First-principles data

When Ge on Ga's site next to Li on Ga's site in wurtzite GaN (P63mc) (charge +1, spin 1, about C1 symmetry, nucleus: Ga with 4 N at 1.92 to 1.96 Å, 1.94 Å from the atom with the most spin) is calculated with DD-PBE0 on HSE06 geometries (remark: the isotropic part lacks core polarization), the A_iso(⁶⁹Ga) is -49.3 MHz and the ⁶⁹Ga anisotropic hyperfine parameter b (A∥ = a + 2b) is 0.66 MHz.